Simulation summary

We ran PET-MAD-S 1.6 (machine-learned potential) on Sr$_2$CsAsI$_2$ in P-6m2, No. 187 and found that its B$_0$ is 21 GPa.
We ran r²SCAN on NaSb$_2$ in Fd-3m, No. 227 (using the NaBi$_2$ cell parameters) and found that its B$_0$ is 22 GPa.